Calculated properties

- Mg-doped 4H-SiC (P6₃mc, 1.3×10²¹ cm⁻³, 2.78% of C sites substituted), periodic array of neutral dopants, site beside 4 Si (quasi-cubic), at the undoped r2SCAN lattice, site symmetry 1, no spin-orbit coupling: DFT-r2SCAN (remark: not checked against measurements; another form is close in energy, and other methods may prefer it) shift on doping of the fourth-lowest level into which the conduction band edge splits 0.444 eV, spectral weight of the fourth-lowest level into which the conduction band edge splits 21 %
- 4H-SiC (P63mc) with Mg on 1.56% of the C sites (7.6×10²⁰ cm⁻³), periodic array of neutral dopants, site beside 4 Si (hexagonal), at the undoped r2SCAN lattice, site symmetry m, no spin-orbit coupling: LAK on r2SCAN geometries (remark: not checked against measurements; another form is close in energy, and other methods may prefer it) shift on doping of the fourth-lowest level into which the conduction band edge splits (minority spin) 0.209 eV, spectral weight of the fourth-lowest level into which the conduction band edge splits (minority spin) 9 %
- diamond-cubic Ge (Fd-3m) with 3.12% of its atoms replaced by O (1.4×10²¹ cm⁻³), periodic array of neutral dopants, at the undoped r2SCAN lattice, site symmetry mm2, no spin-orbit coupling, conduction band edge taken at L: HSE06 on r2SCAN geometries (remark: not checked against measurements; the host is distorted throughout the cell; another form is close in energy, and other methods may prefer it; its carriers are neither clearly free nor bound) shift on doping of the fourth-lowest level into which the conduction band edge splits 0.237 eV, spectral weight of the fourth-lowest level into which the conduction band edge splits 15 %, shift on doping of the fifth-lowest level into which the conduction band edge splits 0.401 eV, spectral weight of the fifth-lowest level into which the conduction band edge splits 15 %
- 4H-SiC (P63mc) with Tl on 6.25% of the C sites (3.0×10²¹ cm⁻³), periodic array of neutral dopants, site beside 4 Si (hexagonal), at the undoped r2SCAN lattice, site symmetry 3m, no spin-orbit coupling: TASK on r2SCAN geometries (remark: not checked against measurements; the structure may be peculiar to so small a cell; another form is close in energy, and other methods may prefer it; the conduction band edge is ill-defined) shift on doping of the fourth-lowest level into which the conduction band edge splits 0.523 eV, spectral weight of the fourth-lowest level into which the conduction band edge splits 13 %